r²SCAN run on Sc5Y [Cm] finished: μ_0M_s = 0.30 T, spin polarization of the density of states at the Fermi level = -12 %
r²SCAN run on WFePt6 [C2/m] finished: μ_0M_s = 0.41 T, spin polarization of the density of states at the Fermi level = 2 %